Calculated properties

DFT (r2SCAN) run on amorphous oxide with a metal composition of In:Ga:Zn = 5:1:6, In atom (bonded to 6 O; 3.80 Å from the defect) at an O vacancy with one H 2.4 Å away (charge -1; as H on metal; the missing O was bonded to 1 In and 2 Zn; the metals nearest to the vacant site are Zn at 1.5 Å, Zn at 1.6 Å, In at 2.4 Å, Zn at 2.8 Å and Zn at 2.9 Å) (remark: not checked against measurements; a learned potential made the glass; it may ionize in a larger cell; metals trap two of the electrons, and in HSE06 such forms are almost never as stable as charge +1; without the cell's charged background, about 0.2 eV higher per unit of positive charge; with the core hole its sign may differ) finished: initial-state indium 1s core-electron binding energy minus its mean value in the film without defects = -0.35 eV, initial-state ΔBE(In 1s) vs. the same atom without the defect = 0.04 eV
DFT (r2SCAN) run on amorphous oxide with a metal composition of In:Ga:Zn = 2:1:3, In atom (with a share of the trapped electrons; neighbours O at 2.09, 2.22, 2.26, 2.45 and 2.47 Å; nearest metal Zn at 2.65 Å; 5.4 Å from the defect) at an O vacancy holding one H (charge -1; as H on metal; the missing O was bonded to 1 Ga and 3 Zn; nearest metals Ga at 1.8 Å, Zn at 1.9 Å, Zn at 2.5 Å, Zn at 2.9 Å and Zn at 3.3 Å) (remark: not checked against measurements; a learned potential made the glass; it may ionize in a larger cell; metals trap two of the electrons, and in HSE06 such forms are almost never as stable as charge +1; without the cell's charged background, about 0.2 eV higher per unit of positive charge; with the core hole its sign may differ) finished: initial-state indium 1s core-electron binding energy minus its mean value in the film without defects = -0.23 eV, initial-state ΔBE(In 1s) vs. the same atom without the defect = -0.34 eV
DFT (r2SCAN) run on indium gallium oxide (amorphous, 3 In per 1 Ga), In atom (bonded to 6 O; 3.41 Å from the defect) at interstitial H (charge -1; as a hydroxyl; nearest metals In at 2.6 Å, In at 2.6 Å, In at 2.7 Å, In at 2.7 Å and In at 3.1 Å) (remark: not checked against measurements; a learned potential made the glass; metals trap two of the electrons, and in HSE06 such forms are almost never as stable as charge +1; includes a lasting rearrangement of the glass; without the cell's charged background, about 0.2 eV higher per unit of positive charge; with the core hole its sign may differ) finished: initial-state indium 1s core-electron binding energy minus its mean value in the film without defects = 0.45 eV, initial-state ΔBE(In 1s) vs. the same atom without the defect = 0.08 eV
DFT (r2SCAN) run on amorphous In-Zn oxide (In:Zn = 5:1), In atom (bonded to 6 O; 2.65 Å from the defect) (the lower in shift of 2 such) at interstitial H (charge -1; as a hydroxyl; nearest metals Zn at 2.4 Å, In at 2.6 Å, In at 2.6 Å, In at 2.7 Å and In at 2.9 Å) (remark: not checked against measurements; a learned potential made the glass; metals trap two of the electrons, and in HSE06 such forms are almost never as stable as charge +1; includes a lasting rearrangement of the glass; without the cell's charged background, about 0.2 eV higher per unit of positive charge; with the core hole its sign may differ) finished: initial-state indium 1s core-electron binding energy minus its mean value in the film without defects = -0.42 eV, initial-state ΔBE(In 1s) vs. the same atom without the defect = -0.21 eV
DFT (r2SCAN) run on amorphous oxide with a metal composition of In:Ga:Zn = 10:1:1, In atom (bonded to 5 O; 2.75 Å from the defect) at an O vacancy holding one H (charge +1; as H on metal; the missing O was bonded to 3 In and 1 Ga; nearest metals Ga at 1.8 Å, In at 2.2 Å, In at 2.5 Å, In at 2.8 Å and In at 3.6 Å) (remark: not checked against measurements; a learned potential made the glass; the structure isn't a minimum in HSE06; without the cell's charged background, about 0.2 eV higher per unit of positive charge; with the core hole its sign may differ) finished: initial-state indium 1s core-electron binding energy minus its mean value in the film without defects = 0.55 eV, initial-state ΔBE(In 1s) vs. the same atom without the defect = -0.27 eV
DFT (r2SCAN) run on indium zinc oxide (amorphous, 2 In per 1 Zn), In atom (neighbours O at 2.06, 2.10, 2.16 and 2.20 Å; H at 1.92 Å; nearest metal Zn at 2.93 Å; 1.92 Å from the defect) at an O vacancy holding one H (charge +1; as H on metal; the missing O was bonded to 3 In and 1 Zn; nearest metals In at 2.1 Å, Zn at 2.4 Å, In at 2.6 Å, In at 2.7 Å and In at 3.0 Å) (remark: not checked against measurements; a learned potential made the glass; includes a lasting rearrangement of the glass; without the cell's charged background, about 0.2 eV higher per unit of positive charge; with the core hole its sign may differ) finished: initial-state indium 1s core-electron binding energy minus its mean value in the film without defects = 0.31 eV, initial-state ΔBE(In 1s) vs. the same atom without the defect = 0.59 eV
DFT (r2SCAN) run on amorphous In-Ga-Zn oxide (In:Ga:Zn = 1:2:1), In atom (neighbours O at 2.03, 2.05, 2.07 and 2.07 Å; nearest metal Zn at 3.27 Å; 2.26 Å from the defect) at an O vacancy (charge +2; the missing O was bonded to 2 In, 1 Ga and 1 Zn; nearest metals Ga at 2.1 Å, In at 2.3 Å, Zn at 2.6 Å, In at 3.1 Å and Zn at 3.3 Å) (remark: not checked against measurements; a learned potential made the glass; without the cell's charged background, about 0.2 eV higher per unit of positive charge; with the core hole its sign may differ) finished: initial-state indium 1s core-electron binding energy minus its mean value in the film without defects = 0.53 eV, initial-state ΔBE(In 1s) vs. the same atom without the defect = 0.53 eV
DFT (r2SCAN) run on amorphous oxide with a metal composition of In:Ga:Zn = 4:1:1, In atom (bonded to 5 O; 3.11 Å from the defect) at an O vacancy (charge 0; the missing O was bonded to 3 In; nearest metals In at 1.7 Å, In at 2.1 Å, In at 2.5 Å, In at 3.1 Å and In at 3.1 Å) (remark: not checked against measurements; a learned potential made the glass; it may ionize in a larger cell; with the core hole its sign may differ) finished: initial-state indium 1s core-electron binding energy minus its mean value in the film without defects = 0.19 eV, initial-state ΔBE(In 1s) vs. the same atom without the defect = 0.12 eV
DFT (r2SCAN) run on indium zinc oxide (amorphous, 1 In per 2 Zn), In atom (bonded to 5 O; 3.79 Å from the defect) at an O vacancy (charge 0; the missing O was bonded to 2 In and 2 Zn; nearest metals In at 1.5 Å, Zn at 1.9 Å, Zn at 2.4 Å, In at 2.5 Å and Zn at 2.9 Å) (remark: not checked against measurements; a learned potential made the glass; includes a lasting rearrangement of the glass; with the core hole its sign may differ) finished: initial-state indium 1s core-electron binding energy minus its mean value in the film without defects = 0.23 eV, initial-state ΔBE(In 1s) vs. the same atom without the defect = 0.28 eV
DFT (r2SCAN) run on amorphous oxide with a metal composition of In:Ga:Zn = 2:1:2, In atom (bonded to 6 O; 3.74 Å from the defect) at interstitial H (charge -1; as a hydroxyl; nearest metals In at 2.6 Å, Zn at 2.6 Å, Zn at 2.6 Å, In at 2.7 Å and In at 2.8 Å) (remark: not checked against measurements; a learned potential made the glass; it may ionize in a larger cell; metals trap two of the electrons, and in HSE06 such forms are almost never as stable as charge +1; without the cell's charged background, about 0.2 eV higher per unit of positive charge; with the core hole its sign may differ) finished: initial-state indium 1s core-electron binding energy minus its mean value in the film without defects = -0.06 eV, initial-state ΔBE(In 1s) vs. the same atom without the defect = -0.07 eV
DFT (r2SCAN) run on amorphous oxide with a metal composition of In:Ga:Zn = 2:3:1, In atom (bonded to 6 O; 2.76 Å from the defect) at interstitial H (charge +1; as a hydroxyl; nearest metals Ga at 2.5 Å, In at 2.6 Å, In at 2.8 Å, In at 2.8 Å and In at 3.1 Å) (remark: not checked against measurements; a learned potential made the glass; without the cell's charged background, about 0.2 eV higher per unit of positive charge; with the core hole its sign may differ) finished: initial-state indium 1s core-electron binding energy minus its mean value in the film without defects = 0.19 eV, initial-state ΔBE(In 1s) vs. the same atom without the defect = 0.30 eV
DFT (r2SCAN) run on indium zinc oxide (amorphous, 1 In per 1 Zn), In atom (neighbours O at 2.08, 2.11, 2.27, 2.28, 2.28 and 2.39 Å; nearest metal Zn at 3.12 Å; 3.11 Å from the defect) at interstitial H (charge +1; as a hydroxyl; nearest metals Zn at 2.5 Å, In at 2.6 Å, In at 2.6 Å, In at 2.7 Å and In at 3.1 Å) (remark: not checked against measurements; a learned potential made the glass; includes a lasting rearrangement of the glass; without the cell's charged background, about 0.2 eV higher per unit of positive charge; with the core hole its sign may differ) finished: initial-state indium 1s core-electron binding energy minus its mean value in the film without defects = 0.33 eV, initial-state ΔBE(In 1s) vs. the same atom without the defect = 0.86 eV
DFT (r2SCAN) run on low-density amorphous structure of InGaZnO₄ at 5.24 grams per cubic centimetre, In atom (bonded to 5 O; 3.95 Å from the defect) at an O vacancy holding one H (charge -1; as H on metal; the missing O was bonded to 2 In and 1 Zn; nearest metals In at 1.5 Å, In at 1.8 Å, Zn at 2.1 Å, Ga at 3.3 Å and Zn at 3.5 Å) (remark: not checked against measurements; a learned potential made the glass; it may ionize in a larger cell; metals trap two of the electrons, and in HSE06 such forms are almost never as stable as charge +1; without the cell's charged background, about 0.2 eV higher per unit of positive charge; with the core hole its sign may differ) finished: initial-state indium 1s core-electron binding energy minus its mean value in the film without defects = 0.03 eV, initial-state ΔBE(In 1s) vs. the same atom without the defect = 0.06 eV
DFT (r2SCAN) run on amorphous oxide with a metal composition of In:Ga:Zn = 2:1:1, In atom (bonded to 4 O; 3.02 Å from the defect) at interstitial H (charge +1; as a hydroxyl; nearest metals Zn at 2.6 Å, In at 2.7 Å, In at 3.0 Å, In at 3.0 Å and In at 3.0 Å) (remark: not checked against measurements; a learned potential made the glass; includes a lasting rearrangement of the glass; without the cell's charged background, about 0.2 eV higher per unit of positive charge; with the core hole its sign may differ) finished: initial-state indium 1s core-electron binding energy minus its mean value in the film without defects = 0.43 eV, initial-state ΔBE(In 1s) vs. the same atom without the defect = -0.02 eV
DFT (r2SCAN) run on indium gallium oxide (amorphous, 2 In per 1 Ga), In atom (bonded to 6 O; to 5 O without the defect; 3.71 Å from the defect) at an O vacancy holding two H (charge 0; as two H on metals; the missing O was bonded to 2 In and 1 Ga; nearest metals Ga at 1.9 Å, In at 2.0 Å, In at 2.1 Å, In at 3.4 Å and In at 3.8 Å) (remark: not checked against measurements; a learned potential made the glass; the structure isn't a minimum in HSE06; includes a lasting rearrangement of the glass; with the core hole its sign may differ) finished: initial-state indium 1s core-electron binding energy minus its mean value in the film without defects = -0.02 eV, initial-state ΔBE(In 1s) vs. the same atom without the defect = -0.07 eV
DFT (r2SCAN) run on amorphous oxide with a metal composition of In:Ga:Zn = 3:1:1, In atom (bonded to 5 O and 1 H; to 5 O without the defect; 2.22 Å from the defect) at an O vacancy with one H 2.9 Å away (charge -1; as H on metal; the missing O was bonded to 2 In, 1 Ga and 1 Zn; the metals nearest to the vacant site are Ga at 1.4 Å, In at 2.0 Å, In at 2.2 Å, Zn at 2.4 Å and Ga at 3.2 Å) (remark: not checked against measurements; a learned potential made the glass; the structure isn't a minimum in HSE06; it may ionize in a larger cell; metals trap two of the electrons, and in HSE06 such forms are almost never as stable as charge +1; without the cell's charged background, about 0.2 eV higher per unit of positive charge; with the core hole its sign may differ) finished: initial-state indium 1s core-electron binding energy minus its mean value in the film without defects = -0.02 eV, initial-state ΔBE(In 1s) vs. the same atom without the defect = 0.04 eV